{"compound": "cubic Pd4H", "space_group": "Pm-3m, No. 221", "method": "r2SCAN meta-GGA", "remark": "the magnetic order is undecided", "largest site-resolved magnetic moment [μ_B]": 0.33, "magnetisation μ0M [T]": 0.16, "abs((N_↑ − N_↓)/(N_↑ + N_↓)) at EF [%]": 54, "ferromagnetic stabilization energy relative to the lowest competing magnetic order [meV per magnetic atom]": 2}